Simulation summary

DFT (PBEsol) gives the B$_\text{C}$ defect (next to 3 Nb and 3 Ti) in TiNb$_3$Al$_2$C$_2$ (P3m1) (1/8 substitution) a density of states within about 0.4 eV of the Fermi energy of 0.362 states/eV per atom. DFT (LDA) gives Ti2Ga (P63/mmc) a density of states within about 0.4 eV of the Fermi energy of 1.073 states/eV per atom. PW91 gives the C$_\text{N}$ defect in osbornite (TiN) (1/16 substitution) a density of states within about 0.4 eV of the Fermi energy of 0.410 states/eV per atom. SCAN predicts that hexagonal close-packed Os has a density of states within about 0.4 eV of the Fermi energy of 0.552 states/eV per atom. DFT (r2SCAN) gives a neutral Ti vacancy (site 1 of 3) in ZrTi3Si3Ge (Pm) (32-atom cell) a density of states within about 0.4 eV of the Fermi energy of 0.435 states/eV per atom. DFT (PBE) gives the Pb$_\text{In}$ defect in InLiO (P4/mmm) (1/8 substitution) a density of states within about 0.4 eV of the Fermi energy of 0.155 states/eV per atom. DFT (r2SCAN) predicts that B substituting for Al in γ-TiAl (P4/mmm) (6.25% B) has a density of states within about 0.4 eV of the Fermi energy of 0.753 states/eV per atom. DFT (LDA) predicts that the neutral V$_\text{Te}$ defect in TaMoS$_2$Te$_2$ (P$\bar{6}$m2) (24 atoms/cell) has a density of states within about 0.4 eV of the Fermi energy of 0.348 states/eV per atom. PW91 predicts that PtAu (P4/mmm) (remark: doubtful) has a density of states within about 0.4 eV of the Fermi energy of 0.808 states/eV per atom. DFT (LDA) predicts that HfZrCl$_6$ (P$\bar{3}$1m) has a density of states within about 0.4 eV of the Fermi energy of 0.290 states/eV per atom. r2SCAN+rVV10 predicts that the neutral H$_\text{i}$ defect in AlB2-type YB$_2$ (24 atoms/cell) has a density of states within about 0.4 eV of the Fermi energy of 0.261 states/eV per atom. DFT (PBEsol) predicts that the Ga$_\text{Al}$ defect in IrCoAl$_2$ (P4/mmm) (with 12.5% gallium) has a density of states within about 0.4 eV of the Fermi energy of 0.321 states/eV per atom, a degree of spin polarisation around E$_F$ of 11.17 %, a net μ$_{spin}$ per cell of 0.889 Bohr magnetons and a highest spin moment of any atom of 0.282 Bohr magnetons. DFT (PBE) gives W$_2$GeSi$_3$ (Cmmm) a density of states within about 0.4 eV of the Fermi energy of 0.167 states/eV per atom. DFT (PBEsol) predicts that the neutral B$_\text{i}$ defect in Ni$_6$TlAlN$_2$ (P4/mmm) (40 atoms/cell) has a density of states within about 0.4 eV of the Fermi energy of 0.482 states/eV per atom. DFT (LDA) predicts that the Bi$_\text{Te}$ defect in a sheet of HfSTe (with 25% bismuth) has a density of states within about 0.4 eV of the Fermi energy of 0.329 states/eV per atom. DFT (PBEsol) predicts that CoNiB2 (Amm2) (remark: doubtful: the average over energy may be far from the value at the Fermi level itself, and can even change the other way) has a density of states within about 0.4 eV of the Fermi energy of 0.474 states/eV per atom. rev-vdW-DF2 gives the neutral V$_\text{N}$ defect (next to 3 Nb and 3 Ta) in TiTaNb$_2$N$_4$ (P3m1) (32 atoms/cell) a density of states within about 0.4 eV of the Fermi energy of 0.381 states/eV per atom. PBE+D3(BJ) predicts that phosphorus substituting for selenium (PSe) (site 2 of 3) in monoclinic Mo3ReS5Se3 (Pm) (site fraction 1/6) (remark: doubtful) has a density of states within about 0.4 eV of the Fermi energy of 0.187 states/eV per atom. DFT (LDA) predicts that Si$_{13}$C$_3$ (Pm) has a density of states within about 0.4 eV of the Fermi energy of 0.118 states/eV per atom. DFT (r2SCAN) predicts that the Ag$_\text{Mo}$ defect in Ta$_2$W$_2$Mo (R3m) (1/7 substitution) has a density of states within about 0.4 eV of the Fermi energy of 0.568 states/eV per atom. rev-vdW-DF2 predicts that Hf substituting for Ta (site 2 of 3) in Ta3Nb3As2P4 (Cm) (11.1% Hf) has a density of states within about 0.4 eV of the Fermi energy of 0.280 states/eV per atom. rSCAN predicts that NiAg$_3$ (Pm$\bar{3}$m) (remark: doubtful) has a density of states within about 0.4 eV of the Fermi energy of 0.564 states/eV per atom. DFT (PBEsol) predicts that A15 Nb3Al (Pm-3n) has a density of states within about 0.4 eV of the Fermi energy of 1.285 states/eV per atom and a maximum phonon frequency at Γ (simulation cell) of 297.8 cm-1. AM05 predicts that ZnFe7 (P4/mmm) (middle pair) has a density of states within about 0.4 eV of the Fermi energy of 0.954 states/eV per atom, a degree of spin polarisation around E$_F$ of -14.37 %, a net μ$_{spin}$ per cell of 33.2 Bohr magnetons and a highest spin moment of any atom of 2.394 Bohr magnetons. DFT (PBE) predicts that the In$_\text{Ag}$ defect in hcp Ag (with 6.25% indium) has a density of states within about 0.4 eV of the Fermi energy of 0.274 states/eV per atom. DFT (r2SCAN) predicts that the Zr$_\text{Nb}$ defect in Ti$_2$TaNbRu$_4$ (R$\bar{3}$m) (1/4 substitution) has a density of states within about 0.4 eV of the Fermi energy of 0.941 states/eV per atom. optB88-vdW predicts that chlorine substituting for sulfur (ClS) (site 4 of 4) in orthorhombic Mo3ReS8 (Pmm2) (12.5% Cl substitution) (remark: doubtful: the average over energy may be far from the value at the Fermi level itself, and can even change the other way) has a density of states within about 0.4 eV of the Fermi energy of 0.442 states/eV per atom. DFT (PBEsol) gives Ru$_3$Pt$_5$ (C2/m) a density of states within about 0.4 eV of the Fermi energy of 1.094 states/eV per atom. GFN1-xTB (tight binding) gives the Te$_\text{Se}$ defect (4-fold site) in Ti$_3$Se$_4$ (P6$_3$/m) (1/16 substitution) (remark: doubtful: it relaxed to a cell whose proportions differ from the given one's by over 8%) a density of states within about 0.4 eV of the Fermi energy of 2.354 states/eV per atom. DFT (PBEsol) predicts that a neutral Cu-on-As antisite in lautite (CuAsS) (Pnma) (24-atom cell) has a density of states within about 0.4 eV of the Fermi energy of 0.274 states/eV per atom. rVV10 gives the Ge$_\text{Si}$ defect (next to 2 Hf, 3 Mo, 6 Si and 1 Ti) in HfTiMo$_2$Si$_4$ (Pmm2) (with 6.25% germanium) a density of states within about 0.4 eV of the Fermi energy of 0.617 states/eV per atom. DFT (PBE) predicts that a neutral Al-on-Mo antisite in NbMoAl10 (R-3) (48-atom cell) has a density of states within about 0.4 eV of the Fermi energy of 0.282 states/eV per atom.